Calculated properties

Within DFT-r2SCAN, $\mathrm{Ag_{In}}^{×}$ (next to 3 Ag, 3 Au, 3 In and 2 Ni) in trigonal NiAuAgIn$_{2}$ intermetallic in P3m1 (cell size N$_{atoms}$ = 30) is found to have a DOS near E$_{F}$ (about ±0.4 eV) of 0.469 states/eV per atom.

$\mathrm{Se_{Mo}}^{×}$ (site 1 of 3) in monoclinic NbMo$_{3}$S$_{2}$Se$_{6}$ in Cm (cell size N$_{atoms}$ = 24) was studied in r2SCAN+D3(BJ), where its average outward displacement of the defect's nearest neighbors equals 0.101 Å and its maximum host-atom displacement equals 0.159 Å.

Within DFT-r2SCAN, monoclinic ScBi$_{2}$SbSe$_{6}$ in Cm is found to have a calculated minimum direct band gap of 1.356 eV.

Within DFT-PBEsol, $\mathrm{V_{Pt}}^{×}$ (5-fold site) in tetragonal lanthanum platinum indium silicide La$_{2}$Pt$_{3}$InSi$_{4}$ in P-4m2 (30-atom simulation cell, with respect to the elemental phases) is found to have a defect formation energy of 2.62 eV.

triclinic MoFe$_{2}$Co$_{2}$ intermetallic in P-1 was studied in r2SCAN+rVV10, where its net spin moment equals 1.72 μB per atom.

A neutral S interstitial in CdZn5S6 in R3 (24-atom cell) was studied in DFT-PBEsol, where its calculated largest spacing between adjacent energy levels near the Fermi level equals 1.838 eV and its calculated electronic gap between occupied and empty levels equals 1.838 eV.

Within DFT-r2SCAN, $\mathrm{H_{N}}$ in cubic vanadium platinum nitride V$_{3}$PtN in Pm-3m (site fraction 1/7) is found to have a cell length a of 3.898 Å, an average distance from the impurity site to the 6 nearest atoms of 1.895 Å and a volumetric strain based on volume per atom of -0.904 %.

cubic tin oxide SnO$_{2}$(001) surface in Fd-3m (6.7 Å slab) was studied in DFT-PBEsol, where its specific surface energy equals 0.94 J m-2.

triclinic SrBi$_{2}$HfS$_{4}$O$_{2}$ in P1 was studied in AM05 (remark: doubtful: it includes the strain energy of another functional's geometry), where its enthalpy of mixing ΔH$_{mix}$ from the R3 end members SrBi$_{2}$HfO$_{6}$ and SrBi$_{2}$HfS$_{6}$ equals -1.452 meV per atom.

Within DFT-r2SCAN, Co substituting for Ni in RuRh2NiAl4 in Amm2 (1 in 4) is found to have a DOS near E$_{F}$ (about ±0.4 eV) of 0.253 states/eV per atom.

A (110) slab of orthorhombic PtAuGa$_{2}$ intermetallic in Pmc2$_{1}$ (9.3 Å slab) was studied in DFT-r2SCAN, where its specific surface energy equals 1.02 J m-2.

Within PET-OMat-S (machine-learned potential), orthorhombic titanium vanadium tin oxide Ti$_{5}$VSn$_{2}$O$_{2}$ in Amm2 (remark: doubtful: it relaxed to a cell whose proportions differ from the given one's by over 8%) is found to have an arithmetic mean of the Voigt and Reuss shear moduli of 53.41 GPa, a Young's modulus (Voigt–Reuss–Hill average) of 139.9 GPa, a highest phonon frequency at q = 0 for the cell used in the calculation of 500.0 cm^-1, a ν$_{H}$ of 0.310, a v$_{L}$ (polycrystal) of 5.609 km s⁻¹ and a speed of sound (shear waves, polycrystal) of 2.945 km s⁻¹.

$\mathrm{Ba_{La}}$ (7-fold site) in monoclinic La$_{2}$SiO$_{5}$ (site fraction 1/8) was studied in DFT-HSE06, where its substitutional energy equals 4.73 eV.

Within DFT (LDA), a freestanding sheet of SiSbTe3 in R-3 (thickness of 4 layers) is found to have an electron affinity of 4.40 eV.

tetragonal Ca$_{5}$AuZn$_{4}$ intermetallic in P4/mmm was studied in SG4, where its DOS near E$_{F}$ (about ±0.2 eV) equals 0.687 states/eV per atom.

Within DFT-r2SCAN, $\mathrm{V_{S}}^{×}$ (site 2 of 4) in monoclinic Hg$_{2}$Zn$_{5}$S$_{4}$Se$_{3}$ in Cm (42-atom simulation cell, with respect to the elemental phases) is found to have a defect formation energy of 4.07 eV.